Computed values

crystal; case; method; remark; result
SiMe3(NEt2) adsorbed on bare Co(0001); coverage 0.68 per nm², intact; r²SCAN+rVV10; at best metastable, as a reacted form is lower in r2SCAN+rVV10; "shortest bond from adsorbate H to surface Co 2.07 Å; largest change in silicon-nitrogen bond length on adsorption 0.077 Å; largest change in carbon-nitrogen bond length on adsorption 0.029 Å; largest change in carbon-hydrogen bond length on adsorption 0.016 Å"
amorphous HfO₂ on single-layer MoS₂; "O atom (bonded to 3 Hf at 1.96 to 2.19 Å; 2.3 Å from the defect's centre; 1.7 Å into the amorphous HfO2 from the interface) at an O vacancy (charge +2; 2.1 Å into the amorphous HfO2 from the interface) in a stack"; r²SCAN ΔSCF on HSE06+D3(BJ) geometries; "atoms' shifts narrowly missed their lab check; one small model of the interface"; ΔE_B(O 1s) referenced to the average line position inside the a-HfO₂ layer without the defect 0.97 eV
SiHI₃* on the Si-terminated hexagonal MoSi₂(101̄1) surface; -; optB88-vdW//rev-vdW-DF2; the same calculation in rev-vdW-DF2 missed its lab check on binding energies; "harmonic Gibbs free energy of adsorption at 10 Pa and 200 °C 0.52 eV; harmonic Gibbs free energy of adsorption at 10 Pa and 300 °C 0.79 eV; harmonic Gibbs free energy of adsorption at 10 Pa and 400 °C 1.05 eV"
Sn on the Si site at the Σ11 (113)[11̄0] symmetric tilt grain boundary in fluorite CoSi₂; one solute atom per 0.94 nm²; GGA-PBEsol; "not checked against measurements; the fracture surfaces are metastable"; solute-induced change in the work of separation per solute atom in the Rice-Wang model, solute staying where cleavage leaves it (negative = embrittling) -0.52 eV
wurtzite gallium(III) nitride; B–N complex (B_Ga–Nᵢ), charge +1, spin 1, about Cs symmetry, nucleus: N with 1 N at 1.27 Å, 1 B at 1.61 Å and 1 Ga at 2.12 Å, part of the defect and with the most spin; HSE06; -; "¹⁴N HFC principal value A_ii (lowest in magnitude) -5.98 MHz; ¹⁴N HFC principal value A_ii (second largest in magnitude) 14.1 MHz; largest-magnitude principal value of the ¹⁴N hyperfine tensor 45.6 MHz; core spin-polarisation contribution to the ¹⁴N Fermi contact term -23.0 MHz"
fifth intermediate in the aqueous cleavage of the Si-N bond of Si(NH2)3-N(CH3)2 (a cluster model of SiCN) by water (helped by H3PO4); "3 further explicit waters, etchant at 1 mol/L, associative path; at this point: adduct"; ωB97M-V/SMD//B3LYP-D4; -; "Wiberg bond index of the Si–N bond to the leaving group 0.42; net atomic charge of the silicon centre from intrinsic atomic orbitals 1.72 e; IAO charge q(N) of the leaving atom -0.48 e; bond order (Wiberg) of the new Si–O linkage 0.68"
bare (110) face of molybdenum; "reaction Hacac → acac* + H* (by O-H scission; Hacac = acetylacetone (enol)), 1.12 nm² cell"; RPBE//r²SCAN+rVV10; not checked against measurements; ΔE_rxn (separated reactants → adsorbed products) -1.32 eV
amorphous Al2O3 on monolayer WSe2; "O atom (bonded to 3 Al at 1.72 to 1.81 Å; 5.5 Å into the amorphous Al2O3 from the interface) in a stack"; HSE06 on HSE06+D3(BJ) geometries; one small model of the interface; net charge on O from ground-state IAO population analysis -0.91 e